| Crystal | Symmetry | Case | Theory | Transition level above valence band (+1/-1) [eV] | Transition level below conduction band (+1/-1) [eV] |
|---|---|---|---|---|---|
| rhombohedral GaS | R-3m | H at an interstitial site | r2SCAN+rVV10 with HSE06 band edges | 1.17 | 1.25 |